Computed values

Calculations on the gas-phase ligand exchange MoO2(acac)2 + Si2H6 → MoH(O)2(acac) + CH3C(O)CHC(CH3)OSiH2SiH3 (acac: acetylacetonate) with ωB97X-D3(BJ) yield a S(TS) − S(separated reactants) at 298 K and 1 bar on the singlet spin surface of -175.8 J/(mol K) and a ZPE contribution to ΔH‡ relative to the separated reactants on the singlet surface of 6.1 kJ/mol.

Calculations on the gas-phase abstraction Nb((CH3)3CN)(N(CH3)2)3 + H → Nb((CH3)3CN)(CH3NCH2)(N(CH3)2)2 + H2 with ωB97X-D3(BJ) yield an entropy of activation at 298 K and 1 bar (doublet pathway, from separated reactants) of -82.1 J/(mol K) and a zero-point energy correction to the activation enthalpy from separated reactants (doublet pathway) of -6.3 kJ/mol.

Calculations on SiCl$_{4}$ + AlI$_{3}$ → SiCl$_{3}$I + AlClI$_{2}$ (gas-phase ligand exchange) with ωB97X-D3(BJ) yield a S(TS) − S(separated reactants) at 298 K and 1 bar on the singlet spin surface of -171.0 J/(mol K) and a ZPE contribution to ΔH‡ relative to the separated reactants on the singlet surface of 1.2 kJ/mol.

With ωB97X-D3(BJ), we obtain for the gas-phase oxidative addition RhCl(CO)2 + SiH2Cl2 → Rh(SiH2Cl)Cl2(CO)2 a S(TS) − S(separated reactants) at 298 K and 1 bar on the singlet spin surface of -185.0 J/(mol K) and a ZPE contribution to ΔH‡ relative to the separated reactants on the singlet surface of 3.3 kJ/mol.

With ωB97X-D3(BJ), we obtain for TiF$_{4}$ + SiH(CH$_{3}$)$_{3}$ → TiHF$_{3}$ + SiF(CH$_{3}$)$_{3}$ (gas-phase ligand exchange) a S(TS) − S(separated reactants) at 298 K and 1 bar on the singlet spin surface of -153.7 J/(mol K) and a ZPE contribution to ΔH‡ relative to the separated reactants on the singlet surface of 3.6 kJ/mol.

With ωB97X-D3(BJ), we obtain for the gas-phase abstraction Ir(EtCp)(chd) + CH3 → Ir(cyclo[C(CH2CH2)CHCHCHCH])(chd) + CH4 (chd: 1,3-cyclohexadiene) an entropy of activation at 298 K and 1 bar (doublet pathway, from separated reactants) of -140.8 J/(mol K) and a zero-point energy correction to the activation enthalpy from separated reactants (doublet pathway) of -3.0 kJ/mol.

Calculations on the gas-phase reaction HN(CH3)2 + Si(NH2)(OSiH3)3 → NH3 + Si(OSiH3)3(N(CH3)2) (second reactant: a molecular model of an amino group on oxide; surface modeled: silicon oxynitride) with ωB97X-D3(BJ) yield a S(TS) − S(separated reactants) at 298 K and 1 bar on the singlet spin surface of -222.1 J/(mol K) and a ZPE contribution to ΔH‡ relative to the separated reactants on the singlet surface of 0.8 kJ/mol.

With ωB97X-D3(BJ), we obtain for the gas-phase protolysis IrCp(CO)2 + N2H4 → Ir(NH2NH)(CO)2 + CpH a S(TS) − S(separated reactants) at 298 K and 1 bar on the singlet spin surface of -163.8 J/(mol K) and a ZPE contribution to ΔH‡ relative to the separated reactants on the singlet surface of -5.9 kJ/mol.

With ωB97X-D3(BJ), we obtain for the gas-phase protolysis Ru(CH3)Cp(CO)2 + HI → RuCpI(CO)2 + CH4 a S(TS) − S(separated reactants) at 298 K and 1 bar on the singlet spin surface of -140.4 J/(mol K) and a ZPE contribution to ΔH‡ relative to the separated reactants on the singlet surface of -1.0 kJ/mol.

Calculations on the gas-phase reaction WCl5 + Si(OH)(NH2)3 → W(OSi(NH2)3)Cl4 + HCl (second reactant: a molecular model of a silanol on nitride; surface modeled: silicon nitride) with ωB97X-D3(BJ) yield an entropy of activation at 298 K and 1 bar (doublet pathway, from separated reactants) of -178.3 J/(mol K) and a zero-point energy correction to the activation enthalpy from separated reactants (doublet pathway) of -11.3 kJ/mol.

Calculations on the gas-phase reaction HfCp2Cl2 + SiH3NHSiH3 → Hf(N(SiH3)2)Cp2Cl + HCl (second reactant: a molecular model of an imide bridge; surface modeled: silicon nitride) with ωB97X-D3(BJ) yield a S(TS) − S(separated reactants) at 298 K and 1 bar on the singlet spin surface of -214.1 J/(mol K) and a ZPE contribution to ΔH‡ relative to the separated reactants on the singlet surface of -4.8 kJ/mol.

Calculations on the gas-phase conversion of NbF$_{5}$ to Nb(SiH$_{3}$)F$_{4}$ via silylation by SiH$_{4}$ with release of HF with ωB97X-D3(BJ) yield a S(TS) − S(separated reactants) at 298 K and 1 bar on the singlet spin surface of -139.2 J/(mol K) and a ZPE contribution to ΔH‡ relative to the separated reactants on the singlet surface of 0.8 kJ/mol.

Calculations on the gas-phase reaction Hf(CH3)2Cp2 + cyclo[CH2SiH2CH2SiH2] → Hf(CH2SiH2CH2SiH2(cyclo[CHCHCHCHCH]))(CH3)2Cp (second reactant: a molecular model of a carbosilane ring of two Si; surface modeled: a low-k organosilicate) with ωB97X-D3(BJ) (remark: another of the model's groups binds in the highest saddle, which may lie too low) yield a S(TS) − S(separated reactants) at 298 K and 1 bar on the singlet spin surface of -201.4 J/(mol K) and a ZPE contribution to ΔH‡ relative to the separated reactants on the singlet surface of 7.4 kJ/mol.

With ωB97X-D3(BJ), we obtain for the gas-phase reaction between SiH$_{2}$I$_{2}$ and atomic H yielding SiH$_{2}$I and HI by abstraction an entropy of activation at 298 K and 1 bar (doublet pathway, from separated reactants) of -85.0 J/(mol K) and a zero-point energy correction to the activation enthalpy from separated reactants (doublet pathway) of 3.4 kJ/mol.

With ωB97X-D3(BJ), we obtain for the formation of RuO$_{2}$(NH$_{2}$O)(OH) from RuO$_{4}$ and NH$_{3}$ via gas-phase addition a S(TS) − S(separated reactants) at 298 K and 1 bar on the singlet spin surface of -134.7 J/(mol K) and a ZPE contribution to ΔH‡ relative to the separated reactants on the singlet surface of 3.6 kJ/mol.

With ωB97X-D3(BJ), we obtain for the bimolecular gas-phase abstraction step CH$_{3}$ + BCl$_{3}$ → CH$_{3}$Cl + BCl$_{2}$ an entropy of activation at 298 K and 1 bar (doublet pathway, from separated reactants) of -126.7 J/(mol K) and a zero-point energy correction to the activation enthalpy from separated reactants (doublet pathway) of 15.3 kJ/mol.